Simulation summary

| crystal | space group | case | theory | formation energy per atom [eV/atom] | measured |
|---|---|---|---|---|---|
| hexagonal Al2CoZr6 | P-62m, no. 189 | - | r2SCAN | -0.3 | - |
| Sc2BiSe | R-3m | - | r2SCAN | -1.3 | - |
| cubic Si28C3O | I-43m, no. 217 | no spin | B3LYP | 0.2 | - |
| Li3CaMnN3 | R-3 | - | r2SCAN | -0.8 | - |
| monoclinic YSb3S6 | P21/m, no. 11 | - | r2SCAN+rVV10 | -0.8 | - |
| cubic ordered Hf0.25Zr0.75N | Pm-3m, no. 221 | - | r2SCAN | -1.9 | - |
| monoclinic SnBaSb2 | P21/m, no. 11 | - | r2SCAN+rVV10 | -0.7 | - |
| triclinic ZnTa8Zr7C16 | P-1, no. 2 | - | r2SCAN | -0.7 | - |
| FePO4 | Pbca | - | r2SCAN+U | -2.2 | FePO4 (phase not stated): formation enthalpy -299.6 kcal/mol, or -2.165 eV/atom (298 K) |
| tetragonal HgCuSe2 | I-42d, no. 122 | - | r2SCAN | -0.2 | - |
| tetragonal NbTi2Ge2 | P4/mbm, no. 127 | - | r2SCAN | -0.7 | - |
| monoclinic SnCdAg2Te2Se2 | C2, no. 5 | - | r2SCAN+rVV10 | -0.3 | - |
| HgZn3O4 | Pmn21 | - | HSE06 | -1.2 | - |
| tetragonal ZnAg2GeTe4 | I-4, no. 82 | - | r2SCAN | -0.2 | - |
| tetragonal ordered Mg0.2Zn0.8S | I-4, no. 82 | - | r2SCAN+rVV10 | -1.1 | - |
| Mn7Fe | Im-3m | - | r2SCAN | 0.1 | - |
| orthorhombic CaLiSi2 | Pnma, no. 62 | - | r2SCAN | -0.5 | - |
| cubic Al7GaLa8O24 | Pm-3m, no. 221 | - | HSE06 | -3.4 | - |
| HfRh2Au | P4/mmm | - | r2SCAN | -0.8 | - |
| tetragonal BeCa2N2 | I4/mmm, no. 139 | - | r2SCAN | -1.2 | - |
| Ba2LuAgO4 | P4/mmm | - | r2SCAN | -2.6 | - |
| orthorhombic Au2LiSi | Pnma, no. 62 | - | r2SCAN | -0.3 | - |
| hexagonal AlHf2B | P63/mmc, no. 194 | - | r2SCAN | -0.4 | - |
| monoclinic Al7Co2Fe2 | C2/m, no. 12 | - | r2SCAN | -0.3 | - |
| AgGaO2 | Pna21 | - | HSE06 | -1.2 | - |
| rhombohedral YScB2O6 | R-3, no. 148 | - | r2SCAN | -3.3 | - |
| rhombohedral Ti16Hf16C32O | R3m, no. 160 | no spin | r2SCAN | -0.9 | - |
| triclinic MoNb4In3Bi8O28 | P1, no. 1 | - | r2SCAN | -2.0 | - |
| tetragonal Au3Nb2 | I4/mmm, no. 139 | - | r2SCAN | -0.1 | - |
| CsAsTe2 | P21/c | - | r2SCAN+rVV10 | -0.6 | - |
| LaF3 | P-3c1 | no spin | r2SCAN | -4.5 | LaF3 (P-3c1): formation enthalpy -405 kcal/mol (298 K) |
| tetragonal Ta3S2 | I4/mmm, no. 139 | - | r2SCAN+rVV10 | -0.8 | - |